| compound | method | remark | migration barrier of the pair of substitutional Al and a vacancy on Ru sites (along [1-100]) [eV] | migration barrier of the pair of substitutional Al and a vacancy on Ru sites (along [22-4-3]) [eV] | migration barrier of the Al interstitial or interstitialcy (along [1-100]) [eV] | migration barrier of the Al interstitial or interstitialcy (along [22-4-3]) [eV] |
|---|---|---|---|---|---|---|
| Al migration along the hcp Ru (11-24)[1-100] symmetric tilt GB | DFT-r2SCAN | this method missed its lab check | 1.64 | 1.65 | 2.33 | 1.97 |